Calculated properties

When a single Zn adatom at a close-packed step of Nb(110) is calculated with transition-state theory on PBEsol (remark: the same calculation in r2SCAN+rVV10 missed its lab check on barriers), the rate per path of hopping on the terrace (25 °C) is 4.2e+09 s⁻¹, the rate per path of hopping on the terrace (100 °C) is 1.4e+10 s⁻¹ and the rate per path of hopping on the terrace (250 °C) is 5.2e+10 s⁻¹.
When one Ge atom filling a single Si vacancy 2.6 Å beneath the Si/Ti-terminated (0001) facet of Ti5Si3 is calculated with RPBE on rescaled rev-vdW-DF2 geometries (remark: the same calculation in rev-vdW-DF2 missed its lab check on pure metals), the substitution energy (Ge taken from solid Ge, Si returned to solid Si) is 0.25 eV.
When the reaction Ag(DME)* + Cl* → Ag vacancy + AgCl(DME)(g) (DME = 1,2-dimethoxyethane) at a top Ag atom (originally bonded to 4 Cl) on AgCl surface with (100) orientation (surface area of 1.81 nm² per cell) is calculated with r²SCAN+rVV10 (remark: not checked against measurements; the whole slab distorted, so it may not be the real surface), the desorption energy of the etch product is 2.67 eV.
We ran LAK on r²SCAN+rVV10 geometries on 2H-WSe2 (P63/mmc) with Br on 1.56% of the Se sites (5.0×10²⁰ cm⁻³) (bulk layered crystal, periodic array of neutral dopants, at the undoped r2SCAN+rVV10 lattice, no spin-orbit coupling) (remark: not checked against measurements) and found that its magnetic moment per dopant is 0.47 μB, its magnetic moment on Br is 0.01 μB and its magnetic moment on Br's neighbors is 0.34 μB.
We ran LAK on r²SCAN geometries on an O atom (bonded to 2 In, 1 Ga and 1 Zn; 3.24 Å from the defect) at an O vacancy (charge 0; the missing O was bonded to 1 In, 1 Ga and 1 Zn; nearest metals Zn at 1.5 Å, In at 1.6 Å, Ga at 2.6 Å, Ga at 3.3 Å and In at 3.7 Å) in amorphous phase of InGaZnO4 (3 K/ps quench) (remark: such values missed their lab check; a learned potential made the glass) and found that its quadrupole coupling C_Q of ¹⁷O is 1.79 MHz.
We ran a mean-field microkinetic model on optB88-vdW//rev-vdW-DF2 (worse than guessing on published processes) on thermal TiSi2 ALD on Si-terminated C49-TiSi2(021) (a < c < b) using TiF4/SiH4 cycles (doses: 10 Pa for 2 s then 100 Pa for 10 s, with 5 s purges) (remark: this model missed its lab check; some by-products' volatility is assumed; self-limited growth; the amount may depend on the film's assumed reach) and found that its net Si growth per cycle (300 °C) is 15 atoms/nm², its net Ti growth per cycle (300 °C) is 7.5 atoms/nm², its net Si growth per cycle (400 °C) is 13 atoms/nm² and its net Ti growth per cycle (400 °C) is 6.5 atoms/nm².
We ran r²SCAN on r²SCAN+rVV10 geometries on a surface Al atom (bonded to 3 O, and to Cl of the adsorbate; 0.4 Å above the adsorbate-free surface's top heavy atom; Al-O 1.72 to 1.76 Å, Al-adsorbate Cl 2.20 Å) beside intact adsorbed SnCl4 on pristine (0001) facet of α-phase Al2O3 (at a coverage of 0.73/nm²) (remark: partly dissociated, with a bond stretched by over 18%; at best metastable, as a reacted form is lower) and found that its Bader charge of Al (ground state) is 2.47 e and its Bader charge of Al (with the core hole, counting its charge) is 2.89 e.
We ran TASK on B substituting for the C atom at a dangling-bond site (three Si back bonds) near the interface between SiO2 and the polar faces of 4H-SiC (in the 4H-SiC, 1.0 Å away from interface 2 with SiO2, C face (000-1)) (remark: one site in one model; the same calculation in HSE06 missed its lab check) and found that its transition level above valence band of 4H-SiC (+1/0) is 0.00 eV and its transition level above valence band of 4H-SiC (0/-1) is 1.89 eV.
When a Ga atom (neighbours O at 1.79, 1.85, 1.86 and 1.90 Å; nearest metal Ga at 2.77 Å) in amorphous Ga-Zn oxide (Ga:Zn = 1:2) (defect-free, quenched sample 6) is calculated with LAK ΔSCF on r²SCAN geometries (remark: not checked against measurements; a learned potential made the glass), the core-level Ga 2p binding-energy shift (relative to its element's mean in the defect-free film) is -0.20 eV.
When aqueous [Rh(C2H4NO2)(H2O)4]²⁺ (octahedral, singlet, ligand bound by 1 amine N and 1 carboxyl O; ligand, in any protonation state: glycinate) is calculated with ωB97M-V/SMD//B3LYP-D4 with no outer waters, the intrinsic atomic orbital charge on Rh is 1.35 e, the intrinsic atomic orbital charge on the glycinate ligand is -0.23 e, the mean intrinsic atomic orbital charge per water ligand is 0.22 e and the intrinsic atomic orbital charge on the most positive H is 0.453 e.
We ran r²SCAN molecular dynamics on the recoil ejection of Hf from the surface of a-HfO2 with 6.7 OH nm⁻² (outward normal impulse on the hafnium atom, bound to the surface via 7 oxygen neighbors and recessed 4.27 Å from the highest atom, 1.19 nm² simulation cell at 0 K) (remark: not checked against measurements; it passes close to another atom; a learned potential made the glass) and found that its threshold recoil energy (at which the Hf leaves as HfO3) is 26.6 eV.
When out-diffusion of C toward the Ni-terminated δ-Ni2Si(100) surface (b < a < c, 1.9 C/nm², deeper (2.15–4.3 Å) to shallower (≤ 2.15 Å) most stable site) is calculated with RPBE + harmonic transition-state theory on rescaled rev-vdW-DF2 geometries and vibrations (remark: not checked against measurements; the saddle leads to a state with a displaced host atom), the log10 of the rate constant in s⁻¹ (200 °C) is 7.1, the log10 of the rate constant in s⁻¹ (300 °C) is 8.2 and the log10 of the rate constant in s⁻¹ (400 °C) is 8.9.
When V-doped 4H-SiC (P6₃mc, 1.3×10²¹ cm⁻³, 2.78% of C sites substituted) (dopants neutral and periodically repeated, site with 4 Si nearest neighbours (hexagonal), cell held at the undoped r2SCAN lattice, Wyckoff site symmetry m, SOC off) is calculated with HSE06 on r²SCAN geometries (remark: not checked against measurements; another form is close in energy, and other methods may prefer it; other states lie between the host-like edges), the theoretical change in the band gap on doping (between the host-like band edges) is 0.094 eV and the theoretical gap between the doped cell's filled and empty bands (at the sampled k-points) is 1.215 eV.
When an adatom of Ni on free-standing monolayer 1T-SnS2 is calculated with r²SCAN+rVV10 (remark: at one charge the adatom has sunk in, nearly as a split interstitial; such values missed their lab check), the transition level above valence band (+2/+1) is -0.48 eV, the transition level below conduction band (+2/+1) is 2.43 eV and the transition level relative to the vacuum level (+2/+1) is -7.59 eV.
When N2 adsorbed on Ge(100)-(2×1), with one OH and one H on each dimer, and every OH on the same side of the row (coverage 0.78 per nm², intact) is calculated with r²SCAN+rVV10 (remark: not checked against measurements), the adsorption energy (negative if bound) is -0.15 eV.
We ran RPBE//r²SCAN+rVV10 on the reaction Y* + 3 F* → YF3(g) at the added Y atom (originally bonded to 6 F) on YF3(010) with an extra YF3 formula unit (surface area of 1.66 nm² per cell) (remark: not checked against measurements) and found that its desorption energy of the etch product is 1.92 eV.
When the SiH dissociation step on Co/Si-terminated CoSi2(110) (SiH(a) → H(a) + Si(a)) is calculated with rev-vdW-DF2, the Si-H distance in the transition state (breaking bond) is 2.20 Å, the magnitude of the transition state's imaginary frequency (rigid slab) is 444 cm-1, the net Bader charge on the adsorbate in the transition state is 0.19 e and the zero-point correction to the forward barrier is -0.06 eV.
We ran LDA on r²SCAN+rVV10 geometries on a free-standing (011) slab of polar orthorhombic (Pca21) ZrO2 with 6 cation layers (polar along c, each face carrying 3 H2O per 38 Å² cell, with 1 H⁺ fewer on the positive face and 1 more on the negative face) (remark: not checked against measurements) and found that its surface energy (mean of both faces, relative to the crystal and free H2O at 0 K) is -0.49 J/m² and its energy relative to the bulk monoclinic (P21/c) phase and free H2O at 0 K is -154.5 meV per cation.
We ran LAK on r²SCAN+rVV10 geometries on F-doped 2H-MoTe2 (P63/mmc) with 1% of Te sites substituted (2.6×10²⁰ cm⁻³) (bulk, supercell with neutral dopants, fixed undoped r2SCAN+rVV10 lattice, Wyckoff site symmetry m, spin-orbit coupling omitted) (remark: not checked against measurements; another form is close in energy, and other methods may prefer it) and found that its dopant scattering potential for electrons (rms matrix element times cell volume, between states 0.71 Å⁻¹ apart and 0.00 eV from the band edge) is 26 eV Å³.
When H on O's site (1.8 Å into the monoclinic HfO2(010) from the electrode's outer plane; nearest its centre are H at 0.0 Å, Mo at 1.8 Å and Hf at 2.0 Å) in a stack of Mo(110)/m-HfO2(010)/Mo(110) MIM stack is calculated with PBEsol on r²SCAN geometries (remark: atoms' shifts narrowly missed their lab check; one small model of the interface; atoms move off their sites), the initial-state Mo 3d binding-energy shift caused by the defect (one atom 3.1 Å from the defect's centre, the lower in value of 2 sorts there) is -0.29 eV, the initial-state Mo 3d binding-energy shift caused by the defect (one atom 3.1 Å from the defect's centre, the higher in value of 2 sorts there) is -0.12 eV, the initial-state O 1s binding-energy shift caused by the defect (one atom 3.2 Å from the defect's centre, the lower in value of 2 sorts there) is -0.01 eV, the initial-state O 1s binding-energy shift caused by the defect (one atom 3.2 Å from the defect's centre, the higher in value of 2 sorts there) is 0.12 eV, the initial-state Mo 3d binding-energy shift caused by the defect (one atom 3.4 Å from the defect's centre, the lower in value of 2 sorts there) is -0.20 eV and the initial-state Mo 3d binding-energy shift caused by the defect (one atom 3.4 Å from the defect's centre, the higher in value of 2 sorts there) is -0.02 eV.
When an O atom (bonded to 2 In, 1 Ga and 1 Zn; 3.97 Å from the defect) at an O vacancy holding two H (charge 0; as two H on metals; the missing O was bonded to 1 Ga and 3 Zn; nearest metals Zn at 1.9 Å, Zn at 2.0 Å, Zn at 2.5 Å, Ga at 3.2 Å and Zn at 3.3 Å) in In-Ga-Zn oxide (amorphous, 2:1:3 metal atomic ratio) is calculated with r2SCAN meta-GGA (remark: such values missed their lab check; a learned potential made the glass), the quadrupole coupling C_Q of ¹⁷O is 2.78 MHz and the field-gradient asymmetry η is 0.55.
When Mo2C (space group Pbcn) (ζ-Fe2N type, a < c < b, tensile σ along [001] only, all other stress components zero) is calculated with DFT (PBEsol) (remark: not checked against measurements; in r2SCAN an instability sets in before the peak), the engineering tensile strain at the peak stress is 22.5 %.
When migration of the iodine interstitial in AlRu (space group Pm-3m) (host Al pushed off its site and replaced by I in the relaxed initial state) is calculated with PBEsol + harmonic transition-state theory on rescaled r²SCAN geometries and vibrations (remark: not checked against measurements; the lowest interstitial has a host atom off its site, which may take a high barrier to reach; the small cell strains the interstitial, raising its energy; the small cell strains the saddle, raising its energy; most of the impurity would be trapped at vacancies, so a measured diffusivity would be lower; reaching this path from the most stable site may cost more), the log10 of the diffusivity in m²/s (100 °C) is -30.9, the log10 of the diffusivity in m²/s (400 °C) is -20.2, the log10 of the diffusivity in m²/s (800 °C) is -15.2, the activation energy of diffusion (Arrhenius slope at 400 °C) is 1.78 eV and the log10 of the diffusion prefactor D0 in m²/s (400 °C) is -6.8.
We ran HSE06 hybrid DFT on Ru_i in 4H-SiC (space group P6_3mc) (M_tot = 1 μ_B at q = +1, M_tot = 0 μ_B at q = 0, metastable state at q = 0) (remark: one charge is never the lowest (negative U); a lower electronic state was found; the carrier changes its orbital on the way; from an extrapolated curve; such barriers missed their lab check, and real ones can be far lower) and found that its classical capture barrier from the configuration-coordinate curves (electron capture at charge +1) is 0.02 eV.
When the bimolecular gas-phase exchange SiF4 + SiH2Cl2 → SiHF3 + SiHCl2F is calculated with transition-state theory with Eckart tunneling on ωB97M-V//ωB97X-D3(BJ) (remark: not checked against measurements), the log10 of the reaction probability per collision (100 °C, high-pressure limit) is -28.4, the log10 of the reaction probability per collision (200 °C, high-pressure limit) is -23.4, the log10 of the reaction probability per collision (300 °C, high-pressure limit) is -20.1 and the log10 of the reaction probability per collision (400 °C, high-pressure limit) is -17.8.
When a (100) superlattice of anatase TiO2 and HfO2 (3 and 1 cation planes in turn, stress-free, space group P21/m) is calculated with r²SCAN+rVV10 (remark: not checked against measurements), the share of O in the valence band edge is 0.97 and the share of Ti in the conduction band edge is 0.97.
We ran r²SCAN+rVV10 on the band of the bend of CH bonded to two C and two Mo (mixed with the C-C stretch of CH bonded to two C and two Mo; the 5th highest in wavenumber of 7 such; 2 modes per cell) at the reacting site after the step RuCp2 → Ru(C5H5)* + C5H5* on clean Mo(110) (in-plane cell area of 1.1 nm²) (remark: not checked against measurements; the product may have lower forms) and found that its infrared intensity (per cell, field normal to the surface) is 0.7 km/mol.
We ran DFT (PBEsol) on the band of the antisymmetric C-H stretch of CH3 bonded to O (4 modes per cell) at the reacting site after the step N-H* + Si(nPr)(OMe)3 → N-Si(nPr)(OMe)2* + MeOH on (0001) surface of β-Si3N4 bearing 6.0 NH2 and 6.0 NH per square nanometer (in-plane cell area of 1.5 nm²) (remark: the product may have lower forms) and found that its mean length of the stretching bonds is 1.106 Å.
When the Y_Hf-La_Hf associate in ZrHfO4 (space group Pc) (polar orthorhombic phase, Hf and Zr in alternate (001) planes, charge -1, spin 1/2, about C1 symmetry, nucleus: O with 1 O at 2.13 Å, 1 Hf at 2.19 Å, 2 Zr at 2.19 to 2.28 Å and 1 Y at 2.38 Å, 2.13 Å from the atom with the most spin) is calculated with HSE06 hybrid DFT (remark: this charge is never the stable one), the principal ¹⁷O hyperfine value (smallest in size) is -7.50 MHz, the principal ¹⁷O hyperfine value (middle in size) is -7.66 MHz, the principal ¹⁷O hyperfine value (largest in size) is -193 MHz and the core-polarization part of the isotropic ¹⁷O hyperfine coupling is 53.0 MHz.
We ran RPBE//rev-vdW-DF2 on the reaction CCHCH2CHCCH2CH2CO* + O* → CCHCH2CHCCHCH2CO* + OH* on Pt(111) and found that its activation barrier from the separately adsorbed reactants is 1.55 eV.
When a Ga atom (neighbours O at 1.85, 1.86 and 1.95 Å; H at 1.61 Å; nearest metal Ga at 3.11 Å; 1.61 Å from the defect) at an O vacancy holding two H (charge +2; as one H on metal and a hydroxyl; the missing O was bonded to 2 Ga and 1 Zn; nearest metals Ga at 1.8 Å, Ga at 1.9 Å, Zn at 2.6 Å, Ga at 2.9 Å and Ga at 3.7 Å) in amorphous In-Ga-Zn oxide (In:Ga:Zn = 1:4:1) is calculated with HSE06 ΔSCF on r²SCAN geometries (remark: not checked against measurements; a learned potential made the glass; without the cell's charged background, about 0.2 eV higher per unit of positive charge), the core-level Ga 2p binding-energy shift (relative to its element's mean in the defect-free film) is 0.13 eV.
We ran r2SCAN meta-GGA on the In_Sn-In_Sn associate in tetragonal SnO (charge 0, atom: In with 4 O at 2.30 to 2.32 Å, part of the defect) and found that its Bader charge of In (ground state) is 1.02 e.